1. ordered Mg<sub>0.5</sub>Zn<sub>0.5</sub>Se in I-42d: LDA (remark: doubtful: it includes the strain energy of another functional's geometry) E<sub>form</sub> -0.93 eV/atom